Calculated properties

Calculations on a self-trapped hole in MgCdSe2 (P3m1) with r2SCAN+rVV10 (remark: no self-trapped carrier was found) yield an E_trap of 0.00 eV.